Computed values

crystal  symmetry  theory  remark  energy of formation [eV/atom]
ZnAgCuSiS4  #7  HSE06  -  -0.64
InSb2Se  #160  OFR2  doubtful: it includes the strain energy of another functional's geometry  -0.22
Bi3Se3O  #176  r2SCAN+rVV10  -  -0.53
GaRh6Mo  #123  r²SCAN  -  -0.33